First-principles data

According to DFT (PBEsol), UMoC2(110) (Pnma, #62) has a work function φ of 3.55 eV.
According to r2SCAN meta-GGA, Li2Ti2Sb2O(001) (I4/mmm, #139) has a work function φ of 3.92 eV.